Calculated properties

Task: estimate the r2SCAN result for AlCu$_2$Sc$_6$ [No. 71].
Answer: J$_s$ 0.029 T and electron spin polarisation at ε$_F$ -5 %

Task: estimate the r2SCAN result for TaSeS2 [Pnma].
Answer: mean atomic volume 22.6 A^3/atom

Task: estimate the r2SCAN result for AlBiGa [No. 2].
Answer: Ga–Al nearest-neighbor distance 2.64 Å and Ga–Bi nearest-neighbor distance 2.99 Å

Task: estimate the r2SCAN+U result for F$_8$Mn$_2$MoNa [No. 65].
Answer: m$_h$* along c 1.4 m₀ and hole mass along the a-axis 33 m₀

Q: What does HSE06 give for 4H-BaCrO$_3$?
A: The calculated bandgap is 0.42 eV.

Q: What does r2SCAN+rVV10 give for BrCl$_6$OsRb$_2$ [No. 2]?
A: The m$_e$* at 9° from [1−10] is 7.0 m₀ and the electron effective mass at 13° from the normal to the ab plane is 31 m₀.

Task: estimate the r2SCAN + SOC result for FeRh6Al [C2/m].
Answer: anisotropy constant K 0.38 MJ/m³ and magnetocrystalline anisotropy energy 0.26 meV per magnetic atom

Q: What does r2SCAN+U give for Ca$_2$LaMn$_2$O$_7$ [No. 63]?
A: The O 2p orbital occupancy per atom is 5.1 and the centroid of the occupied O 2p PDOS (E$_F$ = 0) is -3.85 eV.

Task: estimate the r2SCAN + SOC result for C$_{15}$H$_{12}$ClF$_2$N$_3$O$_3$ [No. 2].
Answer: valence-band spin splitting Δ$_v$ 0.00 meV, linear-in-k valence-band spin-splitting parameter 0.00 eV Å, conduction-band spin splitting 0.00 meV and k-linear conduction-band spin-splitting coefficient 0.00 eV Å

Task: estimate the r2SCAN result for Ta6NiRh [Pm-3].
Answer: minimum Ta–Ta interatomic distance 2.55 Å, Ta–Ni nearest-neighbor distance 2.85 Å and Ta–Rh nearest-neighbor distance 2.85 Å

Q: What does r2SCAN give for CoIrZr$_4$ [No. 97]?
A: The partial DOS of Zr 4d states at E$_F$ per eV and Zr atom is 0.97, the partial DOS of Co 3d states at E$_F$ per eV and Co atom is 0.59 and the partial DOS of Ir 5d states at E$_F$ per eV and Ir atom is 0.35.

Q: What does r2SCAN give for Pt$_9$Sn$_2$Zr [No. 123]?
A: The Zr 4d orbital occupancy per atom is 2.9, the centroid of the occupied Zr 4d PDOS (E$_F$ = 0) is -3.94 eV, the Pt 5d orbital occupancy per atom is 9.0, the centroid of the occupied Pt 5d PDOS (E$_F$ = 0) is -3.57 eV, the Sn 5s orbital occupancy per atom is 1.4 and the centroid of the occupied Sn 5s PDOS (E$_F$ = 0) is -8.34 eV.

Task: estimate the r2SCAN+rVV10 result for C$_8$H$_6$N$_4$OS [No. 2].
Answer: formation energy relative to the convex hull 350 meV atom⁻¹, crystal binding energy relative to isolated atoms 4.98 eV atom⁻¹ and ρ 1.62 g/cm³

Task: estimate the r2SCAN result for La$_{10}$Si$_{17}$ [No. 44].
Answer: average Bader volume of La 23.2 Å^3 and average Bader volume of Si 23.4 Å^3

Task: estimate the GW (G₀W₀@r2SCAN) result for GeInTe$_3$ [No. 162].
Answer: calculated minimum direct energy gap 1.39 eV, Z factor at the valence band edge 0.75, quasiparticle renormalization factor Z at the CBM 0.77, calculated band gap with SOC 0.92 eV and calculated minimum vertical band gap in the presence of SOC 1.13 eV

Q: What does r2SCAN give for AcFeO$_3$ [No. 74]?
A: The average spin moment per Fe atom including induced moments is 4.68 Bohr magnetons.

Q: What does r2SCAN give for AgMnSnSe4 [Imma]?
A: The J$_s$ is 0.27 T and the electron spin polarisation at ε$_F$ is 80 %.

Q: What does HSE06 give for Ba2VSi2O8 [P4bm]?
A: The magnitude of the largest V magnetic moment within atomic spheres is 0.71 Bohr magnetons.

Task: estimate the HSE06 result for CsNp$_2$O$_7$Sr [No. 123].
Answer: calculated bandgap 2.25 eV

Q: What does r2SCAN give for AlGa$_2$Pd$_4$Sc [No. 166]?
A: The ε$_2$ at 0.5 eV excluding the intraband (Drude) term is 73, the ε$_2$ at 0.75 eV excluding the intraband (Drude) term is 25, the ε$_2$ at 1 eV excluding the intraband (Drude) term is 14, the ε$_2$ at 1.25 eV excluding the intraband (Drude) term is 12, the ε$_2$ at 1.5 eV excluding the intraband (Drude) term is 13 and the ε$_2$ at 2 eV excluding the intraband (Drude) term is 12.

Q: What does r2SCAN give for Na4YbGe2Se6 [C2]?
A: The electric field gradient V$_{zz}$ at Ge is -6.46 ×10²¹ V/m², the (V$_{xx}$ − V$_{yy}$)/V$_{zz}$ at the Ge site is 0.09, the Ge NQCC (absolute value) is 30.6 MHz and the highest zero-field quadrupole resonance frequency of the Ge nuclei is 5.10 MHz.

Task: estimate the r2SCAN+U shifted to the HSE06 gap result for F$_7$Tl$_3$V$_2$ [No. 139].
Answer: n$_∞$ 1.86, high-frequency dielectric constant 3.45, n(589 nm) 1.93, long-wavelength refractive-index anisotropy 0.009, Δn(589 nm) 0.037 and absorption threshold for vertical transitions at α = 1 μm⁻¹ 2.27 eV

Q: What does r2SCAN give for Al$_3$C$_5$Zr$_3$ [No. 194] (remark: metallic, and in good metals electrons carry most of the heat)?
A: The K/μ is 1.24, the longitudinal speed of sound is 9.11 km s⁻¹, the S-wave velocity V$_S$ is 5.68 km s⁻¹, the Debye velocity is 6.26 km s⁻¹, the Debye characteristic temperature is 809 K and the minimum lattice thermal conductivity is 2.1 W m-1 K-1.

Q: What does r2SCAN give for Cr$_2$NbNi$_9$ [No. 123]?
A: The m(Cr) is 2.75 Bohr magnetons.